Computed values

With PBE, we obtain for ThCr2Si2-type PrCo2Si2 (-0.8% (001) biaxial strain) (remark: doubtful) a total magnetic moment per atom of 0.39 μB per atom. Calculations on ordered Sn0.125Ge0.125Si0.75 (space group R3m) with PBE yield an elastic-constant Debye temperature T_D of 460.2 K. With r2SCAN, we obtain for B6N5As (space group Cm) a ΔH_f of -0.61 eV/atom. Calculations on Na3MgYSe4 (space group P-43m) with PET-OMat-S (machine-learned potential) (remark: without LO-TO splitting) yield a top zone-centre optical mode of 269 cm⁻¹. Calculations on Ru9Rh (space group P-6m2) (-3% biaxial strain in the (0001) plane, other dimensions held) with PBEsol yield an electronic density of states near the Fermi level (within about 0.2 eV) of 0.753 states/eV per atom, a strain energy of 69.46 meV per atom and an average in-plane normal stress (+ tensile, − compressive) of -29.95 GPa. Calculations on ordered PbZr0.5Ti0.5O3 (space group Pmm2) (starting from the Pm structure) with SevenNet-l3i5+D3(BJ) (machine-learned potential) yield a ΔH_f of -2.42 eV/atom. Calculations on HfNbO4 (space group P-4m2) with SevenNet-0 (machine-learned potential) yield a lowest ω_opt(Γ) (< 0 if imaginary) of 75.04 cm⁻¹. Calculations on Al2TaVO8 (space group P2) with r2SCAN yield a calculated lowest direct band-gap energy E_dir of 2.179 eV.